Simulation summary

DFT (r2SCAN) run on AuSc₇S₅ (space group Cmcm) finished: NN Sc–S separation = 2.55 Å, NN Au–Sc separation = 2.80 Å
DFT (r2SCAN) run on BaIrSi₃ (space group I4mm) finished: NN Ir–Si separation = 2.43 Å, NN Ba–Si separation = 3.25 Å